| Crystal | Symmetry | Case | Theory | Result | lab value |
|---|---|---|---|---|---|
| SnPbS2 | Pmn21 | 2 + 2 superlattice | rev-vdW-DF2 | volumetric mass density 6.337 g/cc; mean nearest-neighbour (NN) spacing 2.695 angstrom; unit-cell parameter a 4.124 angstrom; b-axis length 11.60 angstrom; c-axis lattice parameter 4.273 angstrom; avg. distance from Sn to its 3 NNs 2.691 angstrom | SnPbS2 (teallite, Pnma): density = 6.36 g/cm³ |
| chalcopyrite AgGaSe2 | I-42d | - | PBEsol | volumetric mass density 5.696 g/cc; mean nearest-neighbour (NN) spacing 2.477 angstrom; unit-cell parameter a 5.924 angstrom; c-axis lattice parameter 11.15 angstrom; avg. distance from Se to its 4 NNs 2.518 angstrom | density = 5.84 g/cm³ (chalcopyrite, X-ray), a = 5.988, c = 10.884 Å |
| ZnCdSeTe | P3m1 | 2 + 2 superlattice | PBEsol | volumetric mass density 5.716 g/cc; mean nearest-neighbour (NN) spacing 2.568 angstrom; unit-cell parameter a 4.271 angstrom; c-axis lattice parameter 14.14 angstrom; avg. distance from Cd to its 4 NNs 2.686 angstrom; avg. distance from Zn to its 4 NNs 2.576 angstrom | - |
| Sn2Ge2SSeTe2 | Pm | 4 + 4 superlattice | rev-vdW-DF2 | volumetric mass density 5.673 g/cc; mean nearest-neighbour (NN) spacing 2.713 angstrom; unit-cell parameter a 4.612 angstrom; b-axis length 4.137 angstrom; c-axis lattice parameter 22.98 angstrom; ∠(a, c) of the conventional cell 90.38 ° | - |
| AuAgIn2 | Pmma | - | PBEsol | volumetric mass density 10.13 g/cc; mean nearest-neighbour (NN) spacing 2.822 angstrom; unit-cell parameter a 5.640 angstrom; b-axis length 4.421 angstrom; c-axis lattice parameter 7.029 angstrom; avg. distance from In to its 6 NNs 2.829 angstrom | - |
| Mg2Zn2S3Se | Cm | 2 + 2 superlattice | r2SCAN | volumetric mass density 3.367 g/cc; mean nearest-neighbour (NN) spacing 2.380 angstrom; unit-cell parameter a 13.12 angstrom; b-axis length 3.951 angstrom; c-axis lattice parameter 6.845 angstrom; ∠(a, c) of the conventional cell 99.88 ° | - |
| HfZrPd2Sn2 | P-4m2 | 2 + 2 superlattice | PBEsol | volumetric mass density 9.592 g/cc; mean nearest-neighbour (NN) spacing 2.721 angstrom; unit-cell parameter a 4.450 angstrom; c-axis lattice parameter 12.59 angstrom; avg. distance from Zr to its 4 NNs 2.733 angstrom; avg. distance from Hf to its 4 NNs 2.718 angstrom | - |
| SnCdSe2 | R-3m | - | PBEsol | volumetric mass density 6.620 g/cc; mean nearest-neighbour (NN) spacing 2.871 angstrom; unit-cell parameter a 4.126 angstrom; c-axis lattice parameter 19.85 angstrom; avg. distance from Se to its 6 NNs 2.902 angstrom | - |
| HfSiO4 | Cmmm | - | PBE | volumetric mass density 7.138 g/cc; mean nearest-neighbour (NN) spacing 1.869 angstrom; unit-cell parameter a 6.405 angstrom; b-axis length 6.589 angstrom; c-axis lattice parameter 2.983 angstrom; avg. distance from Hf to its 6 NNs 2.077 angstrom | HfSiO4 (hafnon, I41/amd): density = 6.976 g/cm³ (X-ray) |
| HfZrTiSnO8 | P2 | 1 + 1 superlattice | PBEsol | volumetric mass density 5.857 g/cc; mean nearest-neighbour (NN) spacing 2.000 angstrom; unit-cell parameter a 5.540 angstrom; b-axis length 5.546 angstrom; c-axis lattice parameter 5.887 angstrom; ∠(a, c) of the conventional cell 117.8 ° | - |
| GaAlSiO | P3m1 | - | PBEsol | volumetric mass density 3.323 g/cc; mean nearest-neighbour (NN) spacing 2.062 angstrom; unit-cell parameter a 3.847 angstrom; c-axis lattice parameter 5.490 angstrom; avg. distance from Si to its 4 NNs 2.412 angstrom | - |
| RuPtNi2Si4 | Pm | 1 + 1 superlattice | PBE | volumetric mass density 8.125 g/cc; mean nearest-neighbour (NN) spacing 2.355 angstrom; unit-cell parameter a 5.525 angstrom; b-axis length 3.194 angstrom; c-axis lattice parameter 6.090 angstrom; ∠(a, c) of the conventional cell 90.08 ° | - |